When a surface N atom (bonded to 2 H and 2 Si; donating an H bond to Br; 0.1 Å below the adsorbate-free surface's top heavy atom) beside reacted HBr (split into Br (with no bond to the surface) and H (on N)) on β-Si3N4(0001) with 6.0 Si-H and 6.0 NH per nm² (coverage 0.67 per nm²) is calculated with r2SCAN+rVV10 (remark: other products may be lower), the shortest bond length N-H is 1.03 Å, the longest bond length N-H is 1.08 Å, the shortest bond length N-Si is 1.83 Å, the longest bond length N-Si is 1.84 Å and the hydrogen-bond length from H to its acceptor (donated to Br) is 2.13 Å. We ran r2SCAN+rVV10 on an N atom (in C6H8N, which has no bond to the surface; bonded to 3 H and C; donating 3 H bonds to O) of reacted aniline (turned into C6H8N (with H from the slab, with no bond to the surface)) on hydroxylated α-Al$_2$O$_3$(0001) (5.1 terminal OH/nm², 5.1 bridging OH/nm²) (coverage = 0.73/nm2) (remark: other products may be lower) and found that its shortest bond length N-H is 1.04 Å, its longest bond length N-H is 1.07 Å, its bond length N-C is 1.45 Å, its shortest hydrogen-bond length from H to its acceptor (donated to O) is 1.63 Å and its height above the adsorbate-free surface's top heavy atom is 0.8 Å.